We ran r²SCAN on intermetallic CoPt3Al2 (No. 99) (on the lattice of CoNi3Al2) (remark: doubtful) and found that its magnetic moment is 0.2 μB per atom.
We ran PET-OMat-S (machine-learned potential) on CdLi2SiTe4 (No. 121) (-1.5% uniaxial strain along [001]) and found that its energy relative to the unstrained cell is 0.592 meV/atom and its uniaxial stress, positive in tension is -0.404 GPa.
We ran r²SCAN on the cobalt nickel silver antimonide Co3Ni2AgSb6 (No. 148) and found that its volume is 18 Å³ per atom.
We ran PET-OMat-S (machine-learned potential) on Mn2Fe3Ge (P63/mmc) and found that its shear modulus (Hill average) is 44.55 GPa, its Young's modulus (Hill average) is 123.8 GPa, its elastic constant C11 is 250.1 GPa, its elastic constant C12 is 138.7 GPa, its elastic constant C13 is 150.8 GPa and its elastic constant C33 is 318.8 GPa.